Calculated properties

Crystal & System & Theory & Remark & Result \\
\hline
amorphous SiO$_{2}$ with 4.1 OH/nm² & band of the O-H stretch of weakly hydrogen-bonded OH bonded to Si (one mode per cell) at the reacting site before the step O-H* + HfCl4 → O-HfCl3* + HCl, supercell cross-section 1.5 nm² & DFT (PBEsol) & not checked against measurements; one small patch, and a learned potential made the glass; rough, from few k-points & infrared intensity (per cell, summed over both in-plane directions) 280 km/mol \\
otherwise H-covered Si(110) & band of the rock of SbH2 bonded to Si (one mode per cell) at the reacting site after the step SbH3(g) → SbH2* + H* (at two bonded surface atoms (bare Si and bare Si)), 1.3 nm² cell & rev-vdW-DF2 & not checked against measurements; the product may have lower forms & infrared intensity (per cell, field normal to the surface) 1.1 km/mol \\